Relaxed structures from a DFT study of interstitial F at the coincidence interface of Si-terminated NiSi2(111) with N-terminated TiN(111)

They can include metastable forms and reference structures, such as a clean host or a free molecule. Learned potentials proposed many of the starting structures, and made any amorphous part.

A slab (FN48Ni36Si72Ti36), relaxed in r2SCAN with the first 45 atoms held:
193
Lattice="9.52 3.2978 0 -7.616 6.5957 0 0 0 37.05" pbc="T T F"
Ti 0.306 1.656 12.431
Ti 2.287 3.661 12.417
Ti -0.454 4.377 12.404
Ti -3.348 4.911 12.533
Ti 3.202 8.759 12.548
Ti -2.504 2.222 12.554
Ti 5.094 3.204 12.62
Ti 4.212 5.913 12.556
Ti 1.45 6.527 12.563
Ti -1.447 7.036 12.591
Ti -4.405 7.54 12.559
Ti 0.417 9.352 12.62
N 1.895 2.041 13.598
N -0.888 2.814 13.59
N 1.159 4.834 13.589
N 6.697 3.858 13.659
N -1.688 5.34 13.724
N 0.177 7.631 13.656
N -2.803 8.081 13.655
N 0.099 0.089 13.759
N -3.789 3.319 13.809
N 3.753 4.257 13.755
N -4.71 5.871 13.808
N 3.059 7.093 13.819
Si -4.98 4.329 14.694
Si 1.004 1.163 14.906
Si -1.187 4.036 14.895
Si 2.369 4.491 14.895
Si 6.536 4.207 15.338
Si 0.58 7.601 15.334
Si -3.011 7.752 15.336
Ni -3.132 3.182 15.876
Ni -4.908 6.486 15.88
Ni 2.627 6.594 15.879
Ni 0.74 3.223 16.095
Ni 8.427 3.162 16.114
Ni 4.562 3.312 16.117
Ni -1.251 6.493 16.138
Si -1.142 2.089 16.631
Si 2.664 2.154 16.641
Si 0.696 5.419 16.644
Si -3.08 5.336 16.718
Si 4.481 5.473 16.72
Si -1.163 8.72 16.693
Si 2.723 8.744 16.725
N 1.996 2.124 6.501
N -0.874 2.677 6.5
N -3.728 3.229 6.519
N 6.744 3.774 6.528
N 3.9 4.328 6.516
N 1.041 4.886 6.5
N -1.82 5.434 6.512
N -4.672 5.974 6.518
N 2.944 7.082 6.52
N 0.085 7.636 6.526
N -2.762 8.175 6.526
N 1.986 9.821 6.516
Ti -1.184 1.028 7.33
Ti 3.579 2.681 7.33
Ti 0.72 3.23 7.297
Ti -2.134 3.782 7.318
Ti -4.991 4.329 7.335
Ti 5.485 4.878 7.342
Ti 2.627 5.426 7.322
Ti -0.233 5.98 7.326
Ti -3.09 6.533 7.337
Ti -5.947 7.078 7.322
Ti 1.67 8.173 7.342
Ti -1.183 8.726 7.362
N 0.393 1.575 8.839
N 2.318 3.772 8.839
N -0.547 4.34 8.835
N 5.162 3.218 8.886
N -3.403 4.881 8.879
N -6.265 5.43 8.883
N 7.048 5.429 8.867
N 4.211 5.973 8.883
N 1.366 6.543 8.866
N -1.489 7.083 8.881
N -4.349 7.61 8.865
N 0.394 9.285 8.886
Ti 1.992 2.111 9.978
Ti -0.881 2.685 9.973
Ti 3.898 4.327 10.013
Ti 1.054 4.89 9.973
Ti -1.818 5.434 9.998
Ti -4.673 5.966 10.036
Ti -7.534 6.525 10.013
Ti 5.785 6.53 10.035
Ti 2.951 7.086 10.043
Ti 6.732 3.783 10.066
Ti 0.102 7.642 10.061
Ti -2.766 8.159 10.06
N 0.719 3.228 11.178
N -2.138 3.797 11.239
N 2.64 5.42 11.249
N -5.958 7.066 11.249
N 3.586 2.629 11.268
N -4.992 4.328 11.297
N 8.289 4.347 11.269
N 5.463 4.866 11.301
N -0.192 6.013 11.258
N -3.068 6.52 11.29
N 1.669 8.198 11.3
N -1.183 8.73 11.346
Si -3.103 3.208 18.186
Si -4.942 6.486 18.189
Si 2.652 6.559 18.19
Si 0.743 3.218 18.308
Si 8.411 3.228 18.323
Si 4.516 3.269 18.324
Si -1.186 6.472 18.339
Ni -1.2 2.139 19.042
Ni 2.654 2.069 19.036
Ni 0.775 5.446 19.039
Ni -1.167 8.725 19.021
Ni -3.088 5.377 19.09
Ni 4.525 5.462 19.089
Ni 2.685 8.721 19.099
Si 0.729 1.034 19.813
Si -1.148 4.326 19.803
Si 2.642 4.298 19.785
Si 6.436 4.332 19.805
Si -3.061 7.595 19.809
Si 0.748 7.632 19.804
Si -4.972 4.325 19.868
Si -1.173 2.132 21.38
Si 2.649 2.093 21.37
Si -3.077 5.406 21.399
Si 0.755 5.421 21.367
Si 4.552 5.441 21.394
Si -1.166 8.726 21.368
Si 2.649 8.722 21.408
Ni -1.142 4.338 22.131
Ni 2.655 4.284 22.097
Ni 6.452 4.328 22.133
Ni -3.053 7.607 22.138
Ni 0.72 7.622 22.131
Ni 0.722 1.033 22.152
Ni -4.973 4.332 22.201
Si -3.038 3.223 22.922
Si 0.735 3.222 22.936
Si 4.577 3.22 22.917
Si 8.344 3.23 22.937
Si 2.627 6.496 22.868
Si -4.988 6.553 22.94
Si -1.166 6.501 22.962
Si 2.668 4.294 24.444
Si -4.978 4.358 24.504
Si 6.533 4.366 24.547
Si -3.055 7.625 24.485
Si 0.709 7.592 24.472
Si 0.643 1.085 24.59
Si -1.149 4.273 24.55
Ni 2.618 6.479 25.126
Ni 8.335 3.147 25.215
Ni 4.595 3.219 25.201
Ni -3.086 3.267 25.183
Ni 0.792 3.275 25.216
Ni -4.973 6.587 25.227
Ni -1.187 6.511 25.275
Si 4.553 5.436 25.917
Si 2.653 8.682 25.898
Si 2.662 2.18 26.024
Si -3.095 5.424 26.057
Si 0.721 5.425 26.056
Si -1.165 8.713 26.081
Ni -1.116 2.079 26.576
Si -3.01 3.22 27.52
Si 2.589 6.459 27.488
Si 0.684 3.195 27.594
Si 8.388 3.204 27.572
Si 4.554 3.268 27.564
Si -5.025 6.611 27.606
Si -1.202 6.546 27.671
Ni 4.55 5.493 28.116
Ni 2.668 8.574 28.092
Ni 2.686 2.28 28.3
Ni -3.133 5.427 28.331
Ni 0.69 5.418 28.347
Ni -1.182 8.776 28.394
Ni 0.618 1.03 28.728
Si -1.277 2.176 28.981
Si 2.668 4.468 29.144
Si 0.772 7.653 29.128
Si -3.088 7.624 29.152
Si 6.168 4.323 29.337
Si 4.523 7.604 29.264
Si -1.217 4.545 29.363
Si 2.301 1.142 30.272
Si 2.617 8.975 30.355
Si 4.394 5.451 30.535
F -1.257 4.862 30.938

A slab (FN48Ni36Si72Ti36), relaxed in r2SCAN with the first 45 atoms held:
193
Lattice="9.52 3.2978 0 -7.616 6.5957 0 0 0 37.05" pbc="T T F"
Ti 0.306 1.656 12.431
Ti 2.287 3.661 12.417
Ti -0.454 4.377 12.404
Ti -3.348 4.911 12.533
Ti 3.202 8.759 12.548
Ti -2.504 2.222 12.554
Ti 5.094 3.204 12.62
Ti 4.212 5.913 12.556
Ti 1.45 6.527 12.563
Ti -1.447 7.036 12.591
Ti -4.405 7.54 12.559
Ti 0.417 9.352 12.62
N 1.895 2.041 13.598
N -0.888 2.814 13.59
N 1.159 4.834 13.589
N 6.697 3.858 13.659
N -1.688 5.34 13.724
N 0.177 7.631 13.656
N -2.803 8.081 13.655
N 0.099 0.089 13.759
N -3.789 3.319 13.809
N 3.753 4.257 13.755
N -4.71 5.871 13.808
N 3.059 7.093 13.819
Si -4.98 4.329 14.694
Si 1.004 1.163 14.906
Si -1.187 4.036 14.895
Si 2.369 4.491 14.895
Si 6.536 4.207 15.338
Si 0.58 7.601 15.334
Si -3.011 7.752 15.336
Ni -3.132 3.182 15.876
Ni -4.908 6.486 15.88
Ni 2.627 6.594 15.879
Ni 0.74 3.223 16.095
Ni 8.427 3.162 16.114
Ni 4.562 3.312 16.117
Ni -1.251 6.493 16.138
Si -1.142 2.089 16.631
Si 2.664 2.154 16.641
Si 0.696 5.419 16.644
Si -3.08 5.336 16.718
Si 4.481 5.473 16.72
Si -1.163 8.72 16.693
Si 2.723 8.744 16.725
N 1.996 2.124 6.501
N -0.874 2.677 6.5
N -3.728 3.229 6.519
N 6.744 3.774 6.528
N 3.9 4.327 6.516
N 1.041 4.886 6.5
N -1.82 5.434 6.512
N -4.672 5.974 6.518
N 2.944 7.082 6.52
N 0.085 7.636 6.526
N -2.762 8.175 6.526
N 1.986 9.821 6.516
Ti -1.184 1.028 7.33
Ti 3.579 2.681 7.33
Ti 0.721 3.23 7.297
Ti -2.134 3.782 7.318
Ti -4.991 4.329 7.335
Ti 5.485 4.878 7.342
Ti 2.627 5.426 7.322
Ti -0.233 5.98 7.326
Ti -3.09 6.533 7.337
Ti -5.947 7.078 7.322
Ti 1.67 8.173 7.342
Ti -1.183 8.726 7.361
N 0.393 1.575 8.839
N 2.318 3.772 8.839
N -0.547 4.34 8.835
N 5.162 3.218 8.886
N -3.403 4.881 8.879
N -6.265 5.43 8.883
N 7.048 5.429 8.867
N 4.211 5.973 8.883
N 1.366 6.543 8.866
N -1.489 7.083 8.881
N -4.348 7.61 8.865
N 0.394 9.285 8.885
Ti 1.992 2.111 9.978
Ti -0.881 2.685 9.973
Ti 3.898 4.327 10.013
Ti 1.054 4.89 9.973
Ti -1.818 5.434 9.998
Ti -4.674 5.966 10.036
Ti -7.534 6.525 10.014
Ti 5.786 6.53 10.035
Ti 2.951 7.086 10.043
Ti 6.732 3.783 10.066
Ti 0.102 7.642 10.061
Ti -2.767 8.159 10.06
N 0.719 3.228 11.178
N -2.138 3.797 11.239
N 2.64 5.42 11.249
N -5.958 7.066 11.249
N 3.586 2.629 11.268
N -4.992 4.328 11.297
N 8.289 4.347 11.269
N 5.463 4.866 11.301
N -0.192 6.013 11.258
N -3.068 6.52 11.29
N 1.669 8.198 11.3
N -1.183 8.729 11.346
Si -3.107 3.209 18.187
Si -4.942 6.486 18.189
Si 2.648 6.561 18.189
Si 0.74 3.217 18.308
Si 8.41 3.229 18.323
Si 4.513 3.271 18.323
Si -1.188 6.473 18.338
Ni -1.205 2.138 19.04
Ni 2.653 2.07 19.036
Ni 0.771 5.445 19.034
Ni -1.169 8.727 19.021
Ni -3.087 5.377 19.096
Ni 4.519 5.465 19.086
Ni 2.683 8.725 19.101
Si 0.727 1.038 19.811
Si -1.148 4.324 19.809
Si 2.638 4.298 19.785
Si 6.427 4.335 19.804
Si -3.063 7.597 19.81
Si 0.746 7.63 19.799
Si -4.975 4.326 19.87
Si -1.184 2.133 21.378
Si 2.646 2.095 21.37
Si -3.082 5.406 21.406
Si 0.746 5.418 21.362
Si 4.538 5.444 21.391
Si -1.174 8.728 21.366
Si 2.643 8.726 21.408
Ni 0.715 1.043 22.147
Ni -1.145 4.33 22.141
Ni 2.643 4.285 22.097
Ni 6.432 4.333 22.132
Ni -3.056 7.61 22.141
Ni 0.713 7.617 22.121
Ni -4.982 4.334 22.202
Si -3.048 3.226 22.932
Si 4.561 3.222 22.92
Si 8.332 3.232 22.903
Si 2.62 6.494 22.868
Si -4.997 6.558 22.936
Si 0.732 3.222 22.96
Si -1.172 6.497 22.961
Si 2.657 4.29 24.448
Si -4.982 4.351 24.503
Si 6.513 4.362 24.541
Si -3.069 7.626 24.489
Si 0.7 7.577 24.457
Si 0.64 1.086 24.585
Si -1.15 4.264 24.565
Ni 2.609 6.473 25.128
Ni 8.319 3.134 25.159
Ni 4.567 3.222 25.209
Ni -3.085 3.265 25.197
Ni -4.983 6.587 25.218
Ni 0.798 3.275 25.258
Ni -1.195 6.502 25.275
Si 4.54 5.435 25.925
Si 2.637 8.685 25.861
Si -1.188 8.716 26.041
Si 2.66 2.161 26.091
Si -3.12 5.44 26.063
Si 0.715 5.438 26.067
Ni -1.132 2.063 26.541
Si -3.045 3.225 27.506
Si 8.338 3.172 27.489
Si 2.563 6.459 27.502
Si 0.671 3.208 27.607
Si 4.503 3.266 27.593
Si -5.043 6.602 27.633
Si -1.232 6.591 27.673
Ni 2.655 8.584 28.047
Ni 4.519 5.498 28.128
Ni -3.146 5.439 28.334
Ni -1.204 8.807 28.331
Ni 2.672 2.203 28.421
Ni 0.663 5.436 28.38
Ni 0.48 1.066 28.543
Si -1.361 2.146 28.991
Si 0.75 7.728 29.137
Si 2.653 4.441 29.17
Si -1.263 4.505 29.19
Si -3.08 7.644 29.182
Si -5.018 4.345 29.253
Si 6.109 4.296 29.379
Si 2.56 9.09 30.258
Si 1.519 1.63 30.426
Si 4.349 5.486 30.543
F -2.926 7.572 30.782

A slab (FN48Ni36Si72Ti36), relaxed in r2SCAN with the first 45 atoms held:
193
Lattice="9.52 3.2978 0 -7.616 6.5957 0 0 0 37.05" pbc="T T F"
Ti 0.306 1.656 12.431
Ti 2.287 3.661 12.417
Ti -0.454 4.377 12.404
Ti -3.348 4.911 12.533
Ti 3.202 8.759 12.548
Ti -2.504 2.222 12.554
Ti 5.094 3.204 12.62
Ti 4.212 5.913 12.556
Ti 1.45 6.527 12.563
Ti -1.447 7.036 12.591
Ti -4.405 7.54 12.559
Ti 0.417 9.352 12.62
N 1.895 2.041 13.598
N -0.888 2.814 13.59
N 1.159 4.834 13.589
N 6.697 3.858 13.659
N -1.688 5.34 13.724
N 0.177 7.631 13.656
N -2.803 8.081 13.655
N 0.099 0.089 13.759
N -3.789 3.319 13.809
N 3.753 4.257 13.755
N -4.71 5.871 13.808
N 3.059 7.093 13.819
Si -4.98 4.329 14.694
Si 1.004 1.163 14.906
Si -1.187 4.036 14.895
Si 2.369 4.491 14.895
Si 6.536 4.207 15.338
Si 0.58 7.601 15.334
Si -3.011 7.752 15.336
Ni -3.132 3.182 15.876
Ni -4.908 6.486 15.88
Ni 2.627 6.594 15.879
Ni 0.74 3.223 16.095
Ni 8.427 3.162 16.114
Ni 4.562 3.312 16.117
Ni -1.251 6.493 16.138
Si -1.142 2.089 16.631
Si 2.664 2.154 16.641
Si 0.696 5.419 16.644
Si -3.08 5.336 16.718
Si 4.481 5.473 16.72
Si -1.163 8.72 16.693
Si 2.723 8.744 16.725
N 1.996 2.124 6.501
N -0.874 2.677 6.5
N -3.728 3.229 6.519
N 6.744 3.774 6.528
N 3.9 4.328 6.516
N 1.041 4.886 6.5
N -1.82 5.434 6.512
N -4.672 5.974 6.518
N 2.944 7.082 6.52
N 0.085 7.636 6.526
N -2.762 8.175 6.526
N 1.986 9.821 6.516
Ti -1.184 1.028 7.331
Ti 3.579 2.681 7.33
Ti 0.721 3.23 7.297
Ti -2.134 3.782 7.318
Ti -4.992 4.329 7.335
Ti 5.485 4.878 7.342
Ti 2.627 5.426 7.322
Ti -0.233 5.98 7.326
Ti -3.09 6.533 7.337
Ti -5.947 7.078 7.322
Ti 1.67 8.173 7.342
Ti -1.184 8.726 7.362
N 0.393 1.575 8.839
N 2.318 3.772 8.839
N -0.547 4.34 8.835
N 5.162 3.218 8.886
N -3.403 4.881 8.879
N -6.265 5.429 8.883
N 7.048 5.429 8.867
N 4.211 5.973 8.883
N 1.366 6.543 8.866
N -1.489 7.083 8.881
N -4.349 7.61 8.866
N 0.394 9.285 8.886
Ti 1.992 2.112 9.978
Ti -0.881 2.685 9.974
Ti 3.898 4.327 10.013
Ti 1.054 4.89 9.973
Ti -1.818 5.434 9.998
Ti -4.673 5.966 10.036
Ti -7.534 6.525 10.014
Ti 5.786 6.53 10.035
Ti 2.951 7.086 10.043
Ti 6.732 3.783 10.066
Ti 0.102 7.642 10.061
Ti -2.766 8.159 10.06
N 0.719 3.228 11.178
N -2.138 3.798 11.239
N 2.64 5.42 11.249
N -5.958 7.066 11.249
N 3.586 2.629 11.268
N -4.992 4.328 11.297
N 8.289 4.347 11.269
N 5.463 4.866 11.301
N -0.192 6.013 11.259
N -3.068 6.52 11.29
N 1.669 8.198 11.3
N -1.183 8.73 11.346
Si -3.102 3.207 18.184
Si -4.941 6.489 18.19
Si 2.653 6.556 18.191
Si 0.743 3.215 18.31
Si 8.41 3.225 18.322
Si 4.518 3.267 18.325
Si -1.186 6.47 18.338
Ni -1.203 2.135 19.036
Ni 2.654 2.075 19.045
Ni 0.773 5.441 19.034
Ni -1.167 8.721 19.026
Ni -3.088 5.373 19.087
Ni 4.531 5.459 19.088
Ni 2.685 8.723 19.093
Si 0.727 1.035 19.808
Si -1.149 4.321 19.802
Si 2.644 4.307 19.789
Si 6.438 4.328 19.813
Si -3.063 7.591 19.809
Si 0.752 7.627 19.8
Si -4.975 4.323 19.863
Si -1.176 2.128 21.373
Si 2.651 2.108 21.378
Si -3.086 5.4 21.395
Si 0.749 5.416 21.363
Si 4.561 5.441 21.394
Si -1.166 8.718 21.373
Si 2.644 8.722 21.398
Ni 0.722 1.039 22.141
Ni -1.152 4.325 22.13
Ni 2.66 4.313 22.107
Ni -3.061 7.598 22.135
Ni 0.726 7.608 22.123
Ni -4.986 4.33 22.189
Ni 6.461 4.321 22.152
Si -3.056 3.223 22.919
Si 0.741 3.229 22.921
Si 4.573 3.216 22.903
Si 8.357 3.216 22.927
Si -5.003 6.544 22.934
Si -1.166 6.49 22.948
Si 2.63 6.516 22.912
Si 2.678 4.336 24.449
Si -5.007 4.361 24.493
Si -3.07 7.609 24.471
Si 0.711 7.573 24.461
Si 0.634 1.089 24.581
Si -1.163 4.244 24.558
Si 6.553 4.365 24.568
Ni 8.354 3.099 25.199
Ni 4.583 3.205 25.176
Ni -3.132 3.276 25.176
Ni 0.814 3.303 25.189
Ni 2.621 6.53 25.213
Ni -4.999 6.574 25.219
Ni -1.191 6.493 25.258
Si 4.535 5.406 25.921
Si 2.65 2.168 26.022
Si -3.105 5.43 26.025
Si 0.734 5.45 26.046
Si -1.184 8.703 26.021
Si 2.655 8.711 26.05
Ni -1.171 2.104 26.379
Si -3.079 3.226 27.477
Si 4.507 3.195 27.53
Si 8.305 3.159 27.514
Si 0.655 3.275 27.508
Si -4.967 6.567 27.544
Si 2.623 6.531 27.617
Si -1.185 6.553 27.633
Ni 4.516 5.38 28.118
Ni 0.353 1.209 28.243
Ni 2.622 2.175 28.303
Ni -3.098 5.43 28.306
Ni 0.715 5.413 28.338
Ni -1.2 8.756 28.313
Ni 2.709 8.687 28.362
Si -1.423 2.191 28.908
Si 4.584 7.51 29.14
Si 0.724 7.626 29.109
Si 2.651 4.355 29.215
Si -1.203 4.524 29.174
Si -3.062 7.63 29.18
Si 6.125 4.224 29.377
Si -6.075 7.109 29.881
Si 4.408 5.46 30.543
Si 3.11 2.075 30.747
F 0.733 7.686 30.713

A slab (FN48Ni36Si72Ti36), relaxed in r2SCAN with the first 45 atoms held:
193
Lattice="9.52 3.2978 0 -7.616 6.5957 0 0 0 37.05" pbc="T T F"
Ti 0.306 1.656 12.431
Ti 2.287 3.661 12.417
Ti -0.454 4.377 12.404
Ti -3.348 4.911 12.533
Ti 3.202 8.759 12.548
Ti -2.504 2.222 12.554
Ti 5.094 3.204 12.62
Ti 4.212 5.913 12.556
Ti 1.45 6.527 12.563
Ti -1.447 7.036 12.591
Ti -4.405 7.54 12.559
Ti 0.417 9.352 12.62
N 1.895 2.041 13.598
N -0.888 2.814 13.59
N 1.159 4.834 13.589
N 6.697 3.858 13.659
N -1.688 5.34 13.724
N 0.177 7.631 13.656
N -2.803 8.081 13.655
N 0.099 0.089 13.759
N -3.789 3.319 13.809
N 3.753 4.257 13.755
N -4.71 5.871 13.808
N 3.059 7.093 13.819
Si -4.98 4.329 14.694
Si 1.004 1.163 14.906
Si -1.187 4.036 14.895
Si 2.369 4.491 14.895
Si 6.536 4.207 15.338
Si 0.58 7.601 15.334
Si -3.011 7.752 15.336
Ni -3.132 3.182 15.876
Ni -4.908 6.486 15.88
Ni 2.627 6.594 15.879
Ni 0.74 3.223 16.095
Ni 8.427 3.162 16.114
Ni 4.562 3.312 16.117
Ni -1.251 6.493 16.138
Si -1.142 2.089 16.631
Si 2.664 2.154 16.641
Si 0.696 5.419 16.644
Si -3.08 5.336 16.718
Si 4.481 5.473 16.72
Si -1.163 8.72 16.693
Si 2.723 8.744 16.725
N 1.996 2.124 6.501
N -0.874 2.677 6.5
N -3.728 3.229 6.519
N 6.744 3.774 6.528
N 3.9 4.328 6.516
N 1.041 4.886 6.5
N -1.82 5.434 6.512
N -4.672 5.974 6.518
N 2.944 7.082 6.52
N 0.085 7.636 6.526
N -2.762 8.175 6.526
N 1.986 9.821 6.516
Ti -1.184 1.028 7.33
Ti 3.579 2.681 7.33
Ti 0.72 3.23 7.297
Ti -2.134 3.782 7.318
Ti -4.991 4.329 7.335
Ti 5.485 4.878 7.342
Ti 2.627 5.426 7.322
Ti -0.233 5.98 7.326
Ti -3.09 6.533 7.337
Ti -5.947 7.078 7.322
Ti 1.67 8.173 7.342
Ti -1.183 8.726 7.362
N 0.393 1.575 8.839
N 2.318 3.772 8.838
N -0.547 4.34 8.835
N 5.162 3.218 8.886
N -3.403 4.881 8.879
N -6.265 5.429 8.883
N 7.048 5.429 8.867
N 4.211 5.973 8.883
N 1.366 6.543 8.866
N -1.489 7.083 8.881
N -4.349 7.61 8.865
N 0.394 9.285 8.886
Ti 1.992 2.111 9.978
Ti -0.881 2.685 9.973
Ti 3.898 4.327 10.013
Ti 1.054 4.89 9.973
Ti -1.817 5.434 9.998
Ti -4.673 5.966 10.036
Ti -7.534 6.525 10.014
Ti 5.786 6.53 10.035
Ti 2.951 7.086 10.043
Ti 6.732 3.783 10.067
Ti 0.102 7.642 10.062
Ti -2.766 8.16 10.06
N 0.719 3.228 11.178
N -2.138 3.797 11.239
N 2.64 5.42 11.249
N -5.958 7.066 11.249
N 3.586 2.629 11.268
N -4.992 4.328 11.297
N 8.289 4.347 11.269
N 5.463 4.866 11.301
N -0.192 6.013 11.258
N -3.068 6.52 11.29
N 1.669 8.198 11.3
N -1.183 8.73 11.346
Si -3.102 3.205 18.185
Si -4.941 6.483 18.19
Si 2.654 6.554 18.191
Si 0.746 3.215 18.308
Si 8.415 3.224 18.323
Si 4.517 3.262 18.324
Si -1.182 6.468 18.339
Ni -1.198 2.135 19.036
Ni 2.654 2.066 19.04
Ni 0.778 5.44 19.044
Ni -1.162 8.72 19.02
Ni -3.085 5.373 19.086
Ni 4.528 5.455 19.084
Ni 2.688 8.715 19.099
Si 0.729 1.029 19.813
Si -1.147 4.32 19.805
Si 2.647 4.295 19.79
Si 6.44 4.327 19.803
Si -3.058 7.591 19.808
Si 0.752 7.626 19.808
Si -4.967 4.316 19.865
Si -1.169 2.126 21.375
Si 2.649 2.088 21.375
Si -3.075 5.4 21.396
Si 0.757 5.415 21.373
Si 4.557 5.431 21.389
Si -1.161 8.717 21.366
Si 2.654 8.711 21.408
Ni -1.147 4.33 22.133
Ni 2.661 4.282 22.106
Ni 6.459 4.32 22.127
Ni -3.05 7.602 22.131
Ni 0.726 7.616 22.136
Ni 0.72 1.021 22.15
Ni -4.965 4.317 22.192
Si -3.036 3.209 22.94
Si 0.734 3.216 22.931
Si 4.586 3.212 22.917
Si -4.984 6.538 22.932
Si 2.635 6.495 22.881
Si 8.345 3.221 22.951
Si -1.165 6.495 22.966
Si -4.963 4.338 24.499
Si 2.673 4.293 24.452
Si 6.535 4.342 24.532
Si -3.057 7.609 24.479
Si 0.713 7.582 24.479
Si 0.647 1.064 24.586
Si -1.149 4.265 24.552
Ni 2.629 6.482 25.146
Ni 8.331 3.13 25.236
Ni -3.067 3.234 25.207
Ni 4.609 3.21 25.199
Ni 0.791 3.264 25.204
Ni -4.971 6.555 25.209
Ni -1.19 6.498 25.273
Si 4.565 5.426 25.943
Si 2.658 8.688 25.943
Si 2.662 2.161 25.982
Si 0.713 5.416 26.043
Si -3.091 5.404 26.079
Si -1.164 8.677 26.114
Ni -1.084 2.096 26.655
Si -3.029 3.224 27.547
Si 4.568 3.279 27.539
Si 2.6 6.483 27.502
Si 0.734 3.231 27.576
Si 8.376 3.197 27.589
Si -5.067 6.63 27.59
Si -1.231 6.496 27.704
Ni 4.525 5.475 28.139
Ni 2.723 2.254 28.227
Ni 2.664 8.598 28.179
Ni -3.222 5.422 28.334
Ni 0.74 5.452 28.293
Ni -1.204 8.796 28.421
Ni 0.52 1.136 28.635
Si 0.729 7.622 29.048
Si -1.36 2.215 29.086
Si 2.63 4.419 29.125
Si -3.145 7.604 29.123
Si 4.509 7.579 29.287
Si 6.127 4.303 29.407
F -1.208 3.375 30.198
Si 2.194 1.558 30.361
Si -6.662 6.022 30.372
Si 4.321 5.416 30.554
Si -4.057 6.044 30.829
